When V3B2 (space group P4/mbm) is calculated with r2SCAN, the ħΩ_p is 4.1 eV, the Fermi velocity v_F (rms) is 0.45 ×10⁶ m/s, the ħω_ln is 42 meV, the λ-weighted rms phonon frequency √⟨ω²⟩ is 47 meV, the EPC constant λ × second moment of the phonon energy ⟨ω²⟩ is 390 meV² and the median phonon energy weighted by α²F(ω)/ω is 40 meV.
When Au₂CaSi₂ (space group I4/mmm) is calculated with r2SCAN, the ħΩ_p is 5.7 eV, the Fermi velocity v_F (rms) is 0.97 ×10⁶ m/s, the total density of states at E_F (spin up + spin down) is 0.25 per eV per atom, the Eliashberg coupling constant λ is 0.38, the electron-phonon coupling parameter for transport is 0.39 and the phonon energy ħω where cumulative λ_tr(ω) reaches λ_tr/2 is 8.5 meV.
We ran r2SCAN on Ni₂LaSi₂ (space group I4/mmm) and found that its ħΩ_p is 4.6 eV, its Fermi velocity v_F (rms) is 0.48 ×10⁶ m/s, its total density of states at E_F (spin up + spin down) is 0.59 per eV per atom, its Eliashberg coupling constant λ is 0.46, its electron-phonon coupling parameter for transport is 0.49 and its phonon energy ħω where cumulative λ_tr(ω) reaches λ_tr/2 is 14 meV.
We ran r2SCAN on ordered Hf₀.₅Ti₀.₅N (space group P4/mmm) and found that its ħΩ_p is 7.9 eV, its Fermi velocity v_F (rms) is 0.79 ×10⁶ m/s, its ħω_ln is 23 meV, its λ-weighted rms phonon frequency √⟨ω²⟩ is 33 meV, its EPC constant λ × second moment of the phonon energy ⟨ω²⟩ is 1100 meV² and its median phonon energy weighted by α²F(ω)/ω is 20 meV.
When Co₇W (space group P6̄m2) is calculated with PBEsol, the ω_p for majority-spin electrons is 2.0 eV, the Fermi-level DOS of majority-spin electrons is 0.29 per eV per atom, the e–ph coupling parameter λ_maj of majority-spin electrons is 0.16, the spin-resolved λ_tr for the majority channel is 0.17, the Drude plasma energy ħω_p in the minority-spin channel is 2.7 eV and the Fermi-level DOS of minority-spin electrons is 0.67 per eV per atom.
We ran PBEsol on ω-phase Al₇Cu₂Fe and found that its ħΩ_p is 3.2 eV, its Fermi velocity v_F (rms) is 0.47 ×10⁶ m/s, its ħω_ln is 22 meV, its λ-weighted rms phonon frequency √⟨ω²⟩ is 26 meV, its EPC constant λ × second moment of the phonon energy ⟨ω²⟩ is 230 meV² and its median phonon energy weighted by α²F(ω)/ω is 22 meV.
We ran PBEsol+SOC on BaCuIn2Sn (space group I4mm) and found that its ħΩ_p is 4.7 eV, its Fermi velocity v_F (rms) is 0.73 ×10⁶ m/s, its total density of states at E_F (spin up + spin down) is 0.40 per eV per atom, its Eliashberg coupling constant λ is 0.40, its electron-phonon coupling parameter for transport is 0.39 and its phonon energy ħω where cumulative λ_tr(ω) reaches λ_tr/2 is 10 meV.
We ran PBEsol+SOC on Pt₃Ca₂Si (space group R3̄m) and found that its a-axis plasma energy is 3.4 eV and its Drude plasma energy ħω_p in the c direction is 5.6 eV.
We ran PBEsol+SOC on Al₄Ta₂Zr (space group I4/mmm) and found that its a-axis plasma energy is 1.7 eV and its Drude plasma energy ħω_p in the c direction is 1.9 eV.
When Ga₄CuRhSc₂ (space group Amm2) is calculated with r2SCAN, the a-axis plasma energy is 3.1 eV, the ħω_p,b is 4.8 eV and the Drude plasma energy ħω_p in the c direction is 3.5 eV.
We ran r2SCAN on PdNiSi (space group P6̄2m) and found that its ħΩ_p is 3.8 eV, its Fermi velocity v_F (rms) is 0.54 ×10⁶ m/s, its total density of states at E_F (spin up + spin down) is 0.23 per eV per atom, its Eliashberg coupling constant λ is 0.23, its electron-phonon coupling parameter for transport is 0.24 and its phonon energy ħω where cumulative λ_tr(ω) reaches λ_tr/2 is 14 meV.
When AlMoB MAB phase is calculated with r2SCAN, the ħΩ_p is 3.1 eV, the Fermi velocity v_F (rms) is 0.44 ×10⁶ m/s, the ħω_ln is 32 meV, the λ-weighted rms phonon frequency √⟨ω²⟩ is 42 meV, the EPC constant λ × second moment of the phonon energy ⟨ω²⟩ is 380 meV² and the median phonon energy weighted by α²F(ω)/ω is 31 meV.
We ran PBEsol+SOC on Pt₅YSb (space group P4/mmm) and found that its ħΩ_p is 2.3 eV, its Fermi velocity v_F (rms) is 0.56 ×10⁶ m/s, its ħω_ln is 9.5 meV, its λ-weighted rms phonon frequency √⟨ω²⟩ is 12 meV, its EPC constant λ × second moment of the phonon energy ⟨ω²⟩ is 14 meV² and its median phonon energy weighted by α²F(ω)/ω is 10 meV.
When In₈NiY₂ (space group P4/mmm) is calculated with r2SCAN, the ħΩ_p is 4.9 eV, the Fermi velocity v_F (rms) is 0.73 ×10⁶ m/s, the total density of states at E_F (spin up + spin down) is 0.40 per eV per atom, the Eliashberg coupling constant λ is 0.37, the electron-phonon coupling parameter for transport is 0.38 and the phonon energy ħω where cumulative λ_tr(ω) reaches λ_tr/2 is 12 meV.
We ran r2SCAN on PdSrAs (space group P6₃/mmc) and found that its ħΩ_p is 4.7 eV, its Fermi velocity v_F (rms) is 0.57 ×10⁶ m/s, its total density of states at E_F (spin up + spin down) is 0.60 per eV per atom, its Eliashberg coupling constant λ is 0.52, its electron-phonon coupling parameter for transport is 0.61 and its phonon energy ħω where cumulative λ_tr(ω) reaches λ_tr/2 is 9.8 meV.
When A15 OsMo₃ (space group Pm3̄n) is calculated with PBEsol+SOC, the ħΩ_p is 4.6 eV, the Fermi velocity v_F (rms) is 0.36 ×10⁶ m/s, the total density of states at E_F (spin up + spin down) is 0.98 per eV per atom, the Eliashberg coupling constant λ is 1.34, the electron-phonon coupling parameter for transport is 1.38 and the phonon energy ħω where cumulative λ_tr(ω) reaches λ_tr/2 is 13 meV.
When RhRuTaMg (space group F4̄3m) is calculated with r2SCAN, the ħΩ_p is 1.7 eV, the Fermi velocity v_F (rms) is 0.46 ×10⁶ m/s, the ħω_ln is 19 meV, the λ-weighted rms phonon frequency √⟨ω²⟩ is 22 meV, the EPC constant λ × second moment of the phonon energy ⟨ω²⟩ is 18 meV² and the median phonon energy weighted by α²F(ω)/ω is 21 meV.
When Cu₃Si (space group Pmmn) is calculated with r2SCAN, the ħΩ_p is 7.2 eV, the Fermi velocity v_F (rms) is 0.96 ×10⁶ m/s, the total density of states at E_F (spin up + spin down) is 0.25 per eV per atom, the Eliashberg coupling constant λ is 0.26, the electron-phonon coupling parameter for transport is 0.29 and the phonon energy ħω where cumulative λ_tr(ω) reaches λ_tr/2 is 18 meV.
When Nb₂CTeS (space group P3m1) is calculated with r2SCAN, the ħΩ_p is 1.9 eV, the Fermi velocity v_F (rms) is 0.31 ×10⁶ m/s, the ħω_ln is 20 meV, the λ-weighted rms phonon frequency √⟨ω²⟩ is 25 meV, the EPC constant λ × second moment of the phonon energy ⟨ω²⟩ is 300 meV² and the median phonon energy weighted by α²F(ω)/ω is 18 meV.
We ran r2SCAN on Al₃Ni₂La (space group Cmcm) and found that its ħΩ_p is 3.3 eV, its Fermi velocity v_F (rms) is 0.41 ×10⁶ m/s, its total density of states at E_F (spin up + spin down) is 0.43 per eV per atom, its Eliashberg coupling constant λ is 0.22, its electron-phonon coupling parameter for transport is 0.24 and its phonon energy ħω where cumulative λ_tr(ω) reaches λ_tr/2 is 16 meV.
We ran r2SCAN on MgZr2 (space group R-3m) and found that its ħΩ_p is 3.5 eV, its Fermi velocity v_F (rms) is 0.50 ×10⁶ m/s, its total density of states at E_F (spin up + spin down) is 0.44 per eV per atom, its Eliashberg coupling constant λ is 0.54, its electron-phonon coupling parameter for transport is 0.62 and its phonon energy ħω where cumulative λ_tr(ω) reaches λ_tr/2 is 10 meV.
When InSc₂S (space group R3m) is calculated with r2SCAN, the ħΩ_p is 3.5 eV, the Fermi velocity v_F (rms) is 0.46 ×10⁶ m/s, the total density of states at E_F (spin up + spin down) is 0.46 per eV per atom, the Eliashberg coupling constant λ is 0.31, the electron-phonon coupling parameter for transport is 0.37 and the phonon energy ħω where cumulative λ_tr(ω) reaches λ_tr/2 is 9.2 meV.
We ran PBEsol+SOC on Sn₆Rh₇Y₄ (space group Im3̄m) and found that its ħΩ_p is 2.8 eV, its Fermi velocity v_F (rms) is 0.32 ×10⁶ m/s, its total density of states at E_F (spin up + spin down) is 0.55 per eV per atom, its Eliashberg coupling constant λ is 0.33, its electron-phonon coupling parameter for transport is 0.33 and its phonon energy ħω where cumulative λ_tr(ω) reaches λ_tr/2 is 14 meV.
When Ca2Pt2Ga (space group C2/c) is calculated with r2SCAN, the ħΩ_p is 2.5 eV, the Fermi velocity v_F (rms) is 0.38 ×10⁶ m/s, the ħω_ln is 13 meV, the λ-weighted rms phonon frequency √⟨ω²⟩ is 16 meV, the EPC constant λ × second moment of the phonon energy ⟨ω²⟩ is 73 meV² and the median phonon energy weighted by α²F(ω)/ω is 13 meV.